First-principles data

With r²SCAN+rVV10, we obtain for rhombohedral HfLi₆K₂Te₆ (space group R3̄) a theoretical band gap of 1.75 eV.
With hybrid DFT (HSE06), we obtain for tetragonal In₂BeS₄ (space group I4̄) a theoretical band gap of 2.93 eV.
Calculations on chalcopyrite CuBSe₂ with hybrid DFT (HSE06) yield a theoretical band gap of 2.39 eV.
Calculations on monoclinic WBa₂O₂N₂ (space group P2₁/c) with DFT (r2SCAN) yield a theoretical band gap of 3.35 eV.